Calculated properties

r2SCAN run on Mn2AgSnSe4 (I-42m) finished: density of states within about 0.4 eV of the Fermi level = 0.275 states/eV per atom, spin polarisation near the Fermi level = 2.78 %, largest spin moment on one atom = 4.404 μB
MACE-MPA-0 (machine-learned potential) run on Zr2PtGa2 (P4/mbm) finished: shear modulus (Hill average) = 67.25 GPa, Young's modulus (Hill average) = 172.5 GPa, elastic constant C11 = 188.8 GPa, elastic constant C12 = 110.8 GPa, elastic constant C13 = 101.7 GPa, elastic constant C33 = 185.0 GPa
r2SCAN run on PoSe (P4/mmm) finished: density of states within about 0.4 eV of the Fermi level = 0.609 states/eV per atom
PBEsol run on Fe2Pd6Au (Fmmm), neutral palladium-site vacancy (next to 2 Au, 2 Fe and 8 Pd), 27-atom cell finished: density of states within about 0.4 eV of the Fermi level = 0.823 states/eV per atom, spin polarisation near the Fermi level = -45.10 %, net spin moment of the cell = 24.81 μB, largest spin moment on one atom = 3.240 μB
HSE12 run on BeCdZnTe3 (P3m1), (11-20) surface plane, 8.5 Å film finished: calculated band gap = 3.0 eV
HSE06 run on UAsS (P4/nmm), (100) surface, 9.5 Å film finished: work function = 3.8 eV
r2SCAN run on CoPdNi2 (P-6m2), zinc substituting for palladium, 1 in 9 finished: lattice constant a = 2.569 Å, lattice constant c = 8.267 Å, mean distance from the doped site to its 12 nearest neighbours = 2.599 Å, change in volume per atom = -0.557 %
WC run on Co2GaGe2 (P-3m1), (0001) surface, 4.7 Å film (remark: doubtful: it includes the strain energy of another functional's geometry) finished: surface energy = 1.1 J/m2
vdW-DF2 run on SrCa3Au4 (P4/mmm), neutral Ca vacancy (site 2 of 3), 32-atom cell, from the pure elements (remark: doubtful: it includes the strain energy of another functional's geometry) finished: formation energy = 1.5 eV
HSE06 run on Sr2PdCuAs2 (P-6m2), (11-20) surface plane, 4.2 Å film finished: work function = 3.7 eV
LDA run on CdHg2SeTe2 (I-4m2), aluminum substituting for cadmium, 1 in 5 (remark: doubtful: it includes the strain energy of another functional's geometry) finished: substitution energy = 0.0 eV
SevenNet-l3i5 (machine-learned potential) run on Ca3GaO (Pm-3m), cadmium substituting for gallium, 1 in 8 finished: substitution energy = 0.4 eV
HSE06 run on Sc4C2SbTe (P-6m2), neutral Te-on-Sc antisite (site 1 of 2), 32-atom cell, from the pure elements (remark: doubtful: it includes the strain energy of another functional's geometry) finished: formation energy = 4.7 eV
r2SCAN+D4 run on Ca2B2SiO7 (P-421m), (100) surface plane, 3.5 Å film finished: surface energy = 1.2 J/m2
N12 run on CaPb2Br6, neutral lead-site vacancy in a sheet, 27-atom cell finished: ionization energy = 6.6 eV
PBEsol run on KNa2VO4, (100) slab, about 14 Å thick (on the ordered crystal's own axes), with S for the outermost O finished: mean distance to the nearest neighbour = 2.015 Å, height between the outermost atoms = 14.34 Å, distance from a replaced site to the nearest atom of the rest of the film = 2.147 Å